Computed values

formula  system  theory  remark  infrared intensity per cell of a single line as high as the gain peak [km/mol]
α-quartz SiO2(0001) with 9.7 geminal silanols per nm²  gain peak (mostly the O-H stretch of weakly hydrogen-bonded OH bonded to Si) in the infrared difference spectrum (after less before, reacting groups only, field normal to the surface, 20 cm-1 line width) of the step O-H* + HfCl4 → O-HfCl3* + HCl, 1.4 nm² cell  r²SCAN+rVV10  not checked against measurements; the product may have lower forms  73
adsorbate-free Si(001)-(2x1)  gain peak (mostly the scissor of NH2 bonded to Si) in the infrared difference spectrum (after less before, reacting groups only, field normal to the surface, 20 cm-1 line width) of the step NH3(g) → NH2* + H* (at the two atoms of one dimer (bare Si and bare Si)), 2.4 nm² cell  r²SCAN+rVV10  not checked against measurements; the product may have lower forms  43
clean Mo(110) surface  gain peak (mostly the umbrella of CH3 bonded to three Mo) in the infrared difference spectrum (after less before, reacting groups only, field normal to the surface, 20 cm-1 line width) of the step OMe* → O* + CH3* (earlier: OMe is adsorbed alone), 1.1 nm² cell  r²SCAN+rVV10  not checked against measurements; the product may have lower forms  9.7
clean GaN(10-10)  gain peak (mostly the antisymmetric deformation of CH3 bonded to N; the lower in wavenumber of 2 such) in the infrared difference spectrum (after less before, reacting groups only, field normal to the surface, 20 cm-1 line width) of the step Hf(NMe2)4 → Hf(NMe2)3* + NMe2*, 1.0 nm² cell  r²SCAN+rVV10  not checked against measurements; the product may have lower forms  3.6